Q: What does MACE-MPA-0+D3(BJ) (machine-learned potential) give for Al<sub>3</sub>GaO<sub>6</sub> (aluminum gallium oxide) (Pm, monoclinic)?
A: The energy of mixing from Al2O3 and Ga2O3 in the R3m structure is -23.16 meV/atom.